Q: What does r2SCAN+rVV10 give for VTiSn2C4 (space group P3m1) (on the lattice of HfTiSn2C4)?
A: The density of electronic states g(E) within roughly 0.2 eV on either side of the Fermi level is 0.372 states/eV per atom.

Task: estimate the rev-vdW-DF2 result for Zr4C2SbTe (space group P-6m2).
Answer: density of electronic states g(E) within roughly 0.2 eV on either side of the Fermi level 0.397 states/eV per atom

Q: What does HSE06 give for Zr4CdGa (space group I422) (under uniaxial strain of -1% in the [110] direction)?
A: The density of electronic states g(E) within roughly 0.2 eV on either side of the Fermi level is 0.700 states/eV per atom, the strain-induced change in total energy is 0.952 meV/atom and the uniaxial stress σ (positive in tension) is -1.267 GPa.

Task: estimate the revTPSS result for Rb3AgTe (space group P6_3/m) (remark: doubtful).
Answer: density of electronic states g(E) within roughly 0.2 eV on either side of the Fermi level 0.439 states/eV per atom

Q: What does optPBE-vdW give for MgScTi (space group P3m1) (on the lattice of MgScZr)?
A: The density of electronic states g(E) within roughly 0.2 eV on either side of the Fermi level is 1.208 states/eV per atom, the mean carrier speed at the Fermi energy is 1.452 10⁵ m/s, the isotropically averaged Drude plasma energy is 2.060 eV, the ωp (basal plane) is 2.276 eV, the ħω_p,c is 1.537 eV and the mean ρ0 × λ over crystal directions is 21.97 10⁻¹⁶ Ω m².

Q: What does PBEsol give for Ag2Rh5 (space group I4/mmm)?
A: The density of electronic states g(E) within roughly 0.2 eV on either side of the Fermi level is 1.148 states/eV per atom, the G_VRH is 101.4 GPa, the isotropic Young's modulus in the Voigt–Reuss–Hill (VRH) scheme is 263.2 GPa, the stiffness matrix element C11 is 414.2 GPa, the stiffness matrix element C12 is 106.0 GPa and the stiffness matrix element C13 is 157.2 GPa.

Q: What does LDA give for YCuTl5 (space group P4/mmm) (at the lattice parameters of YCuIn5) (remark: doubtful)?
A: The density of electronic states g(E) within roughly 0.2 eV on either side of the Fermi level is 0.491 states/eV per atom.

Task: estimate the HSE12s+SOC result for LaAuCuGa (space group R3m).
Answer: density of electronic states g(E) within roughly 0.2 eV on either side of the Fermi level 0.542 states/eV per atom and mean carrier speed at the Fermi energy 4.617 10⁵ m/s

Q: What does LDA give for A15 Cr3Pt (space group Pm-3n)?
A: The density of electronic states g(E) within roughly 0.2 eV on either side of the Fermi level is 1.436 states/eV per atom.

Q: What does HSE06 give for NiCu2 (space group I4/mmm) (under uniaxial strain of -0.8% in the [110] direction)?
A: The density of electronic states g(E) within roughly 0.2 eV on either side of the Fermi level is 0.360 states/eV per atom, the mean carrier speed at the Fermi energy is 8.341 10⁵ m/s, the strain-induced change in total energy is 0.182 meV/atom and the uniaxial stress σ (positive in tension) is -0.633 GPa.

Q: What does PBEsol give for YAu5 (space group F-43m)?
A: The density of electronic states g(E) within roughly 0.2 eV on either side of the Fermi level is 0.515 states/eV per atom, the G_VRH is 37.12 GPa, the isotropic Young's modulus in the Voigt–Reuss–Hill (VRH) scheme is 102.6 GPa, the stiffness matrix element C11 is 186.6 GPa, the stiffness matrix element C12 is 124.4 GPa and the stiffness matrix element C44 is 41.77 GPa.

Task: estimate the AM05 result for MgZrIrCo (space group F-43m).
Answer: density of electronic states g(E) within roughly 0.2 eV on either side of the Fermi level 0.356 states/eV per atom and mean carrier speed at the Fermi energy 3.330 10⁵ m/s